Simulation summary

[r2SCAN meta-GGA] BaMg3O4 (#221): average volume per atom = 13.5 A^3/atom
[PET-MAD-S 1.6 (machine-learned potential)] Mg3TaRh4 (R-3m): B0 = 142 GPa
[PET-OMAD-S (machine-learned potential)] As5P3Ta4 (#1): heat of formation = -0.60 eV/atom
[r2SCAN meta-GGA] SrReF6 (R-3): heat of formation = -3.06 eV/atom
[PBEsol+DMFT] CdCo2Pt8Zn (#139): largest screened d-shell local moment in the paramagnetic phase = 1.693 μ_B, max. instantaneous d moment = 1.983 μ_B, quasiparticle mass enhancement factor m*/mb = 3.087
[rev-vdW-DF2+U+SOC] InGeS (P4/nmm), on the lattice of YGeS: density of states within about 0.2 eV of the Fermi energy = 0.365 states/eV per atom
[rVV10] AuIn2SbTe2 (#119): elastic stiffness constant C44 = 16.99 GPa, Poisson's ratio (Voigt–Reuss–Hill average) = 0.360, polycrystalline longitudinal sound velocity = 3.025 km s⁻¹, vt (polycrystal) = 1.414 km s⁻¹, elastic Debye temperature θD = 144.1 K
[DFT (PBEsol)] B2O6SrTl (#148): density of states within about 0.2 eV of the Fermi energy = 0.485 states/eV per atom, G_Hill = 29.36 GPa, Young's modulus (Voigt–Reuss–Hill average) = 79.42 GPa, elastic stiffness constant C11 = 153.1 GPa, elastic stiffness constant C12 = 83.49 GPa, elastic stiffness constant C13 = 68.47 GPa
[HSE06 hybrid DFT] TiZrTa2Si2 (I4mm): average volume per atom = 17.3 A^3/atom
[vdW-DF2] SrSnSeO6 (P312): average volume per atom = 14.8 A^3/atom
[optPBE-vdW] Ag2ScF5 (Immm), on the lattice of Ag2AlF5: calculated direct band gap = 1.590 eV
[DFT (PBEsol)] BaSrTe2 (P4/mmm), +1% uniaxial strain along [001]: average volume per atom = 39.5 A^3/atom